Simulation summary

PBE run on ordered Na0.5Li0.5I3O8 [P-4, no. 81] (remark: doubtful: the cell's symmetry or starting geometry may have kept it from a lower structure) finished: shortest distance from Li to its first shell of neighbours = 2.282 Å, longest distance from Li to its first shell of neighbours = 2.282 Å